Compound; Space group; System; experiment; Method; Remark; Work function [eV]
Cu3Au-type HfRh3(111) slab; -; 9.1 Å thick layer; -; PBE; -; 4.61
hexagonal NbSi2(0001) slab; -; 6.6 Å thick layer; NbSi2 (P6222): work function 4.19 eV (298 K); RPBE; -; 3.94
NbReSi(10-10) slab; P-62m; 6.0 Å thick layer; -; r2SCAN; -; 4.48
body-centered cubic W(110) slab; -; 9.0 Å thick layer; work function 5.25 eV ((110) face, clean surface before Cs exposure); revPBE; -; 4.46
ordered GeTe0.75Se0.25; -; Sb atom occupying a Te lattice site (site 2 of 2) in a sheet, x_Sb = 16.7%; -; HSEsol; doubtful; 4.52
L11 CuNi(11-20) slab; R-3m; 6.2 Å thick layer; -; PBEsol; -; 4.61
YNi; -; (001) slab, slab thickness of about 11 Å; -; PW91; -; 2.48
epsilon-Cu3Sn; Pmmn; (100) surface, 6.4 Å film; -; PBE; -; 4.50
LaFeSi; -; (100) slab, slab thickness of about 8 Å, indexed in the ordered cell, La atoms nearest the surface replaced with Y; -; optB88-vdW; -; 3.07
V2ZnAl(110) slab; P4/mmm; 9.1 Å thick layer; -; PBE; -; 3.67
TiZrNTe2; -; Sb atom occupying a Zr lattice site in a sheet, 1/7 substitution; -; r2SCAN+D3(BJ); doubtful; 4.23
ordered Ta0.5Nb0.5Te4(100) slab; P422; 19.9 Å thick layer; -; PBE; -; 4.71
Al2PbGeI2; -; Sn atom occupying a Ge lattice site in a sheet, 1/4 substitution; -; PBEsol; doubtful; 4.04
ordered Sn0.5Ge0.5Bi2Se4; Cm; ultrathin sheet, 2 ML; -; r2SCAN+D3(BJ); doubtful; 5.79
Pd2SiGe; Pmc21; (010) surface, 6.2 Å film; -; PBEsol; -; 4.38
MoP(11-20) slab; P-6m2; 9.6 Å thick layer; -; PBEsol; -; 4.61
RuNiSi2; -; (110) slab, slab thickness of about 8 Å; -; r2SCAN+rVV10; -; 4.81
W2MoReS8; Pm; sheet, 1 layer; -; r2SCAN+D3(BJ); -; 4.13
RuCuAl4(11-20) slab; R-3m; 8.1 Å thick layer; -; PBEsol; -; 4.47
Al3Co; Pm-3m; (111) surface, 6.5 Å film; -; LDA; -; 4.54
WTiMo2Te8; Pm; sheet, 2 layers; -; vdW-DF2; doubtful; 5.00
NbMo; Pm-3m; (110) surface, 9.1 Å film; -; PBE; -; 4.40
NbW3Te6S2; -; ultrathin sheet; -; LDA; -; 5.08
TaW(100) slab; Cmmm; 8.0 Å thick layer; -; PBE; -; 3.97